Formula & Space group & Method & Result \\
\hline
rhombohedral CoNbO$_3$ & R$\bar{3}$ & rVV10+U & largest local spin magnetic moment μ$_{spin}$ 2.218 Bohr magnetons \\
monoclinic BaZnH$_2$O$_2$At$_2$ & Cm & LDA & hole effective mass (harmonic mean over directions) 0.888 m0 \\